Computed values

the gas-phase dissociative ionization e⁻ + InH2(hmds) → InH2⁺ + hmds + 2 e⁻, hmds: bis(trimethylsilyl)amido / r2SCAN-D4//ωB97X-D3(BJ) (remark: not checked against measurements) / thermochemical onset at 0 K 10.05 eV
electron-attachment-induced O₂CH loss from gas-phase In(O₂CH)₂ giving In(O₂CH)⁻ / CCSD(T)//ωB97X-D3(BJ) (remark: not checked against measurements) / thermochemical onset at 0 K 2.00 eV
gas-phase dissociative ionization e⁻ + TiCpF → TiCp⁺ + F + 2 e⁻ / r2SCAN-D4//ωB97X-D3(BJ) (remark: not checked against measurements) / thermochemical onset at 0 K 12.32 eV
the gas-phase ion-pair formation e⁻ + SiH2(SiMe3) → SiH(SiMe3)⁺ + H⁻ + e⁻ / ωB97M-V//ωB97X-D3(BJ) (remark: not checked against measurements) / thermochemical onset at 0 K 9.67 eV
formation of the WS⁺/S⁻ ion pair in electron collisions with free WS₂ molecules / CCSD(T)//ωB97X-D3(BJ) (remark: not checked against measurements; a ground state's spin is unsure) / thermochemical onset at 0 K 10.57 eV
gas-phase ion-pair formation e⁻ + SnF4(NHMe2) → SnF4⁻ + HNMe2⁺ + e⁻ / PBE0-D3(BJ)//ωB97X-D3(BJ) (remark: not checked against measurements) / thermochemical onset at 0 K 6.96 eV
gas-phase dissociative electron attachment e⁻ + Ti(NH2)(NMe2) → Ti(NMe2) + NH2⁻ / ωB97M-V//ωB97X-D3(BJ) (remark: not checked against measurements; a structure keeps a stray imaginary mode; a ground state's spin is unsure) / thermochemical onset at 0 K 3.38 eV
gas-phase dissociative ionization e⁻ + SiF3(NHMe) → SiF2(NHMe) + F⁺ + 2 e⁻ / r2SCAN-D4//ωB97X-D3(BJ) (remark: not checked against measurements) / thermochemical onset at 0 K 24.35 eV
the gas-phase dissociative ionization e⁻ + tBu-amd → (CH3)2CNC(CH3)NC(CH3)3⁺ + CH3 + 2 e⁻, parent molecule: the neutral radical of the N,N'-di-tert-butylacetamidinato ligand / B2GP-PLYP-D3(BJ)//ωB97X-D3(BJ) (remark: not checked against measurements) / thermochemical onset at 0 K 8.21 eV
the gas-phase ion-pair formation e⁻ + SiMe(OH) → Si(OH)⁺ + CH3⁻ + e⁻ / B2GP-PLYP-D3(BJ)//ωB97X-D3(BJ) (remark: not checked against measurements) / thermochemical onset at 0 K 9.71 eV
gas-phase dissociative electron attachment e⁻ + MeN=CH2 → H2CN + CH3⁻, parent molecule: N-methylmethanimine / PBE0-D3(BJ)//ωB97X-D3(BJ) (remark: not checked against measurements) / thermochemical onset at 0 K 3.08 eV
gas-phase dissociative electron attachment e⁻ + ZnEtF → ZnF⁻ + C2H5 / CCSD(T)//ωB97X-D3(BJ) (remark: not checked against measurements) / thermochemical onset at 0 K 1.19 eV
dissociative electron attachment to gas-phase TaF₃Cl yielding F⁻ and TaF₂Cl / r2SCAN-D4//ωB97X-D3(BJ) (remark: not checked against measurements) / thermochemical onset at 0 K 2.68 eV
gas-phase DEA pathway from Ti(NH₂)₃ to the fragment anion NH₂⁻ and its neutral counterpart Ti(NH₂)₂ / B2GP-PLYP-D3(BJ)//ωB97X-D3(BJ) (remark: not checked against measurements) / thermochemical onset at 0 K 3.44 eV
the gas-phase dissociative ionization e⁻ + SeMe(vinyl) → Se(vinyl)⁺ (rearranged) + CH3 + 2 e⁻ / r2SCAN-D4//ωB97X-D3(BJ) (remark: not checked against measurements; a ground state's spin is unsure) / thermochemical onset at 0 K 10.89 eV
gas-phase dissociative ionization e⁻ + HfF4(NCMe) → HfF4 + MeCN⁺ + 2 e⁻, NCMe: acetonitrile / ωB97M-V//ωB97X-D3(BJ) (remark: not checked against measurements) / thermochemical onset at 0 K 12.68 eV